Calculated properties

| Formula | Space group | Theory | V/N [Å³/atom] |
|---|---|---|---|
| Sc2GeSe4 | #227 | r2SCAN+rVV10 | 26 |
| HfTa2Co2CuInSn2 | #156 | DFT (r2SCAN) | 18 |
| NaBa2Sm3Ag2O10 | #38 | DFT (r2SCAN) | 15 |
| Sn2SbTe | #160 | r2SCAN+rVV10 | 33 |
| RbHf3N4 | #187 | DFT (r2SCAN) | 14 |
| Li6Mg5Ni14Cu4Bi16 | #166 | DFT (r2SCAN) | 20 |
| ScHf4Ti4N11 | C2/m | DFT (r2SCAN) | 12 |
| CsZr6Te2 | #139 | DFT (PBEsol) | 26 |
| FePt2Be | #123 | DFT (r2SCAN) | 13 |
| RaCaTi2O6 | #221 | r2SCAN+rVV10 | 12 |
| Pb3Ru4O13 | #51 | DFT (r2SCAN) | 13 |
| Nb29Se6S4 | #12 | DFT (r2SCAN) | 19 |
| LiScSi | #216 | DFT (r2SCAN) | 21 |
| Ba2Nb7O8F2 | #139 | DFT (r2SCAN) | 14 |
| V14Mo14PoO76 | #146 | r2SCAN+rVV10 | 14 |
| YPd5Ag2Hg2 | #65 | DFT (r2SCAN) | 18 |